Calculated properties

CaSn2Te3 [Immm] / DFT-r2SCAN (remark: doubtful) / m_e* 0.13 mₑ